When Sr2CaTi3O9 [Cmmm] is calculated with DFT-LDA, the average volume per atom is 11.4 A^3/atom.
When BaSnO2Te [P4/mmm] is calculated with MACE-MPA-0 (machine-learned potential), the lowest optical phonon frequency at Γ (imaginary shown as negative) is -111.7 cm⁻¹.